Computed values

RbPb2F5 (space group I4/mcm, tetragonal) by HSE -> calculated least direct gap 5.25 eV
TaSiI4Cl4 (space group Pm) by r2SCAN+rVV10 -> formation energy -1.00 eV/atom
Li47N11Te7 (space group Cm, monoclinic) by HSE -> calculated band gap 3.05 eV
Ho2AlSi2 (space group Immm, orthorhombic) by GGA-PBE (remark: 4f moments left out) -> net magnetic moment 0.00 μB/atom
SrBi2O4 (space group I4/mmm, tetragonal) by r2SCAN+rVV10 -> net magnetic moment 0.00 μB/atom
CsNiO2 (space group I-42d, tetragonal) by PBE+U -> volume 18.3 Å³/atom
hexagonal Bi2Ge2Te5 (space group P-3m1, trigonal) by r2SCAN+rVV10 -> bulk modulus 35 GPa
CaLuAlO4 (space group I4mm, tetragonal) by r²SCAN -> volume 10.9 Å³/atom